DFT results

With LDA, we obtain for As substituting for P (site 2 of 5) in SbP5 (Cm) (1 in 30) (remark: doubtful: it includes the strain energy of another functional's geometry) a substitution energy of 0.1 eV. Calculations on an As_O center (site 1 of 4) in Sn₂Sr₃O₇ (Cmcm) (1/28 substitution) with SevenNet-l3i5 (machine-learned potential) yield a substitution energy of 5.9 eV. Calculations on a Ta_Ca center in Pd₂Ca₂Si (Fdd2) (1/12 substitution) with SG4 (remark: doubtful: it includes the strain energy of another functional's geometry) yield a substitution energy of 3.1 eV. With SevenNet-0 (machine-learned potential), we obtain for a Ga_Zn center (site 2 of 2) in Zn₂Rh₄MgGe (P4/mmm) (1/8 substitution) a substitution energy of -0.7 eV. Calculations on P substituting for S (next to 2 Hf and 1 Sb) in a sheet of HfSbS4 (1 in 24) with SevenNet-l3i5 (machine-learned potential) yield a substitution energy of 1.7 eV. Calculations on a Lu_Ba center in 2H-barium nickelate (P6₃/mmc) (1/6 substitution) with PBEsol yield a substitution energy of -0.4 eV. Calculations on a Cd_Si center in Nb₃Si₂ (P4/mbm) (1/12 substitution) with r2SCAN+D3(BJ)-ATM yield a substitution energy of 2.7 eV. Calculations on a Br_S center (site 3 of 3) in Cd₆S₅Se (P2/m) (1/10 substitution) with PBEsol yield a substitution energy of -0.4 eV. With BEEF-vdW, we obtain for a Cd_Zn center in ZnHf₄N₃ (P6₃/mmc) (1/6 substitution) (remark: doubtful: it includes the strain energy of another functional's geometry) a substitution energy of 0.3 eV. Calculations on a Nb_Co center in C15 Co₂Ti (Fd3̄m) (1/16 substitution) with r2SCAN+rVV10 yield a substitution energy of 0.6 eV. Calculations on a Mo_Cr center in CrFrN₂ (Fd3̄m) (1/8 substitution) with r2SCAN (remark: doubtful) yield a substitution energy of -0.4 eV. With r2SCAN, we obtain for a Mg_Ca center in Ca₂SnO₄ (calcium orthostannate) (Pbam) (1/8 substitution) a substitution energy of 1.4 eV. With r2SCAN+rVV10, we obtain for an Au_V center in Cu3Au-type Ir₃V (1/8 substitution) a substitution energy of 3.6 eV. Calculations on Nb substituting for Lu in M'-LuTaO4 (P2/c) (1 in 4) with HSE06 (remark: doubtful: it includes the strain energy of another functional's geometry) yield a substitution energy of 4.4 eV. With PBEsol, we obtain for a N_Te center (12-fold site) in keithconnite (Pd₂₀Te₇) (1/7 substitution) a substitution energy of 4.4 eV. Calculations on a Bi_Sn center in Al₄SnO₇ (Pmn2₁) (1/4 substitution) with SOGGA (remark: doubtful: it includes the strain energy of another functional's geometry) yield a substitution energy of 2.0 eV. With PBEsol, we obtain for an In_Tl center in CrVO4-type thallium(III) phosphate (1/6 substitution) a substitution energy of -2.5 eV. With r2SCAN, we obtain for Au substituting for Zr in reidite (ZrSiO4) (I41/a) (1 in 8) a substitution energy of 14.5 eV. Calculations on a Re_Ga center in hexagonal gallium(II) sulfide (1/16 substitution) with rev-vdW-DF2 yield a substitution energy of 3.8 eV. Calculations on Li substituting for Nb in Mg3Nb6O11 (P-3m1) (1 in 12) with MACE-MPA-0 (machine-learned potential) yield a substitution energy of 0.1 eV. Calculations on a Ta_Hf center in IrHfCa (P4/nmm) (1/8 substitution) with HSE06 (remark: doubtful: it includes the strain energy of another functional's geometry) yield a substitution energy of 0.5 eV. Calculations on Co substituting for Pd in LaPdAl11 (C2/m) (1 in 4) with r2SCAN yield a substitution energy of 0.8 eV. With MACE-MPA-0 (machine-learned potential), we obtain for a Mn_Co center (4-fold site) in Co₆MgAsP₃ (P6̄m2) (1/18 substitution) a substitution energy of 0.4 eV. With WC, we obtain for a B_Si center in wurtzite-stannite Cu₂MgSiS₄ (1/4 substitution) (remark: doubtful: it includes the strain energy of another functional's geometry) a substitution energy of 1.0 eV. With PET-OMat-S (machine-learned potential), we obtain for Sn substituting for In in Mg5ZnIn2 (C2/m) (1 in 8) a substitution energy of -0.1 eV. With HSE06, we obtain for an Al_In center (site 2 of 2) in SnIn₂Ni₆Sb (P2) (1/6 substitution) a substitution energy of -0.3 eV. Calculations on K substituting for Ba in BaYMnS4 (P21/m) (1 in 4) with r2SCAN yield a substitution energy of 2.8 eV. Calculations on a Hf_Cr center in Cr₂Ti (Fd3̄m) (1/16 substitution) with PET-OMat-S (machine-learned potential) yield a substitution energy of 1.5 eV. With HSE06, we obtain for an Al_W center in α-tungsten trioxide (P4/ncc) (1/8 substitution) (remark: doubtful: it includes the strain energy of another functional's geometry) a substitution energy of 5.2 eV. With HSE06, we obtain for a Cl_S center (site 1 of 2) in Zn₅HgS₄Te₂ (R3) (1/8 substitution) (remark: doubtful: it includes the strain energy of another functional's geometry) a substitution energy of 0.6 eV. With SevenNet-0 (machine-learned potential), we obtain for an In_Ti center (12-fold site) in Ti₅Se₄ (I4/m) (1/15 substitution) a substitution energy of 1.7 eV. With r2SCAN, we obtain for a Zn_Ga center (14-fold site) in Ga₃NiRh₂ (P4/mmm) (1/12 substitution) a substitution energy of 0.0 eV.